First-principles data

- Al6N4AsP (Cm): GGA-PBE Voigt–Reuss–Hill shear modulus 75.94 GPa, Young's modulus E in the Hill approximation 191.5 GPa, highest Γ-point phonon frequency of the simulation cell 632.5 cm⁻¹, mixing enthalpy with respect to Imm2 Al3N2P and Imm2 Al3N2As 2.658 meV atom⁻¹, ν_VRH 0.261, Vickers hardness H_V from an empirical formula 11.47 GPa
- beta-Sn3N4 (P63/m): PET-MAD-S 1.6+D3(BJ) (machine-learned potential) Voigt–Reuss–Hill shear modulus 30.08 GPa, Young's modulus E in the Hill approximation 83.16 GPa, single-crystal elastic constant C11 145.7 GPa, single-crystal elastic constant C12 112.1 GPa, single-crystal elastic constant C13 73.56 GPa, single-crystal elastic constant C33 260.5 GPa [measured: Sn3N4 (γ, spinel, Fd-3m): shear modulus 64 GPa (nanoindentation)]
- NaLi5Cl4Br2 (C2/m): PET-MAD-S 1.6 (machine-learned potential) Voigt–Reuss–Hill shear modulus 17.88 GPa, Young's modulus E in the Hill approximation 44.87 GPa, highest Γ-point phonon frequency of the simulation cell 368.5 cm⁻¹, mixing enthalpy with respect to Immm Li3Cl2Br and Immm Na3Cl2Br 8.370 meV atom⁻¹, ν_VRH 0.255, polycrystalline longitudinal sound velocity 4.556 km/s
- HfZrSiGeO8 (I-4): MACE-MPA-0 (machine-learned potential) Voigt–Reuss–Hill shear modulus 90.70 GPa, Young's modulus E in the Hill approximation 238.8 GPa, single-crystal elastic constant C11 389.3 GPa, single-crystal elastic constant C12 165.6 GPa, single-crystal elastic constant C13 142.1 GPa, single-crystal elastic constant C33 298.1 GPa
- YSc4N5 (C2/m): PET-OMat-S+D3(BJ) (machine-learned potential) Voigt–Reuss–Hill shear modulus 148.5 GPa, Young's modulus E in the Hill approximation 354.2 GPa
- ordered Al0.25In0.75P (P-43m): GGA-PBE Voigt–Reuss–Hill shear modulus 34.87 GPa, Young's modulus E in the Hill approximation 88.96 GPa, mixing enthalpy with respect to F-43m InP and F-43m AlP 10.01 meV atom⁻¹, ν_VRH 0.276, Vickers hardness H_V from an empirical formula 5.265 GPa, polycrystalline longitudinal sound velocity 5.209 km/s
- Ba3SrAl2Nb2O12 (I4mm): GGA-PBEsol Voigt–Reuss–Hill shear modulus 109.2 GPa, Young's modulus E in the Hill approximation 269.8 GPa, highest Γ-point phonon frequency of the simulation cell 876.2 cm⁻¹, mixing enthalpy with respect to P4/mmm Sr2AlNbO6 and P4/mmm Ba2AlNbO6 1.826 meV atom⁻¹, ν_VRH 0.236, polycrystalline longitudinal sound velocity 7.143 km/s
- B4PN3 (P-43m): PET-OMAD-S (machine-learned potential) Voigt–Reuss–Hill shear modulus 239.0 GPa, Young's modulus E in the Hill approximation 558.1 GPa, highest Γ-point phonon frequency of the simulation cell 1169 cm⁻¹, mixing enthalpy with respect to F-43m BN and F-43m BP 500.1 meV atom⁻¹
- MgCdO2 (P4/mmm): GGA-PBEsol Voigt–Reuss–Hill shear modulus 71.84 GPa, Young's modulus E in the Hill approximation 184.4 GPa, mixing enthalpy with respect to Fm-3m CdO and Fm-3m MgO 120.7 meV atom⁻¹, ν_VRH 0.284, polycrystalline longitudinal sound velocity 6.289 km/s, v_t (polycrystal) 3.456 km/s
- K2NiO2 (I4/mmm): GGA-PBE Voigt–Reuss–Hill shear modulus 14.59 GPa, Young's modulus E in the Hill approximation 37.22 GPa, single-crystal elastic constant C11 40.04 GPa, single-crystal elastic constant C12 15.97 GPa, single-crystal elastic constant C13 17.65 GPa, single-crystal elastic constant C33 76.62 GPa
- zinc-blende SiC: WC Voigt–Reuss–Hill shear modulus 188.5 GPa, Young's modulus E in the Hill approximation 438.7 GPa, mixing enthalpy (reference states: C and Si, both in space group Fd-3m) -258.9 meV atom⁻¹, ν_VRH 0.163, polycrystalline longitudinal sound velocity 12.16 km/s, v_t (polycrystal) 7.711 km/s [measured: shear modulus 186 GPa (β), Young's modulus 480 GPa (β, single crystal, whisker), Poisson's ratio 0.14 (3C (β)), longitudinal speed of sound 11.2 km/s (cubic); SiC (phase not stated): transverse speed of sound 7485 m/s, or 7.485 km/s (ceramic)]
- NiAg3In8 (P422): SevenNet-0 (machine-learned potential) Voigt–Reuss–Hill shear modulus 2.66 GPa, Young's modulus E in the Hill approximation 7.86 GPa, highest Γ-point phonon frequency of the simulation cell 128.2 cm⁻¹, mixing enthalpy with respect to I4/mcm AgIn2 and I4/mcm NiIn2 18.56 meV atom⁻¹, ν_VRH 0.475